Calculated properties

bare Cu(110) surface relative to amorphous SiO2 with 4.1 OH nm⁻², initial uptake of HfCl4 with no inhibitor, precursor at 10 Pa by transition-state theory on optB88-vdW//r2SCAN+rVV10 (no better than guessing on published processes) (remark: r2SCAN+rVV10 missed its lab check on sticking probabilities; first steps on ideal surfaces, not a film's selectivity; one patch of a glass that a learned potential made; the slab has a lower form; this approach missed its lab check on selectivity; uptake on Cu(110) may be too high) → lg of the substrate-to-substrate uptake rate ratio, Cu(110) divided by SiO2, T = 150 °C 0.0